DFT (r2SCAN) gives ZrZnGa2 (P4/mmm) a modulus of elasticity in shear of 74 GPa and an E of 182 GPa.
DFT (r2SCAN) predicts that Hf5Ge3 (I4/mcm) has a modulus of elasticity in shear of 58 GPa and an E of 152 GPa.
DFT (r2SCAN) predicts that NaCaBO3 (Pc) has a modulus of elasticity in shear of 38 GPa and an E of 98 GPa.
r2SCAN+rVV10 gives rocksalt calcium polonide a modulus of elasticity in shear of 24 GPa and an E of 59 GPa.
DFT (r2SCAN) gives Ti2Be2Ga (P4/mbm) a modulus of elasticity in shear of 110 GPa and an E of 258 GPa.
DFT (r2SCAN) predicts that Mg3In2Se6 (R3) has a modulus of elasticity in shear of 15 GPa and an E of 40 GPa.
DFT (r2SCAN) predicts that hexagonal Pd2Ge (P-62m) has a modulus of elasticity in shear of 44 GPa and an E of 122 GPa.
DFT (r2SCAN) predicts that V6GaC4 (Cmcm) has a modulus of elasticity in shear of 145 GPa and an E of 364 GPa.
r2SCAN+rVV10 predicts that Cu2HgSiS4 (Pmn21) has a modulus of elasticity in shear of 30 GPa and an E of 80 GPa.
r2SCAN+U predicts that AgFe2Mo3O12 (P-1) has a modulus of elasticity in shear of 26 GPa and an E of 66 GPa.
DFT (r2SCAN) predicts that ordered Mg0.25Zn0.75O (Cm) has a modulus of elasticity in shear of 44 GPa and an E of 120.5 GPa.
DFT (r2SCAN) predicts that Ta5Mo (P4/mmm) has a modulus of elasticity in shear of 62 GPa and an E of 170 GPa.
DFT (r2SCAN) gives Mn2Co21B6 (Fm-3m) a modulus of elasticity in shear of 89 GPa and an E of 232 GPa.
DFT (r2SCAN) gives Li6Sb2As (P-62m) a modulus of elasticity in shear of 27 GPa and an E of 66 GPa.
DFT (r2SCAN) predicts that Mg5FeRh6 (Immm) has a modulus of elasticity in shear of 72 GPa and an E of 183 GPa.
DFT (r2SCAN) gives MoTcB (Cmcm) a modulus of elasticity in shear of 157 GPa and an E of 405 GPa.